Computed values

## SrCd5 (P6/mmm)
r2SCAN meta-GGA results
formation energy from the elements: -0.21 eV atom⁻¹

## In3GaSb2As6 (P3m1), on the lattice of In3GaAl2As6
GGA-PBEsol results
density of states N(E) averaged over approximately EF ± 0.4 eV: 0.295 states/eV per atom